Calculations on InGaAsP [No. 115] with GFN1-xTB (tight binding) (remark: without LO-TO splitting) yield a top zone-centre optical mode of 348 1/cm.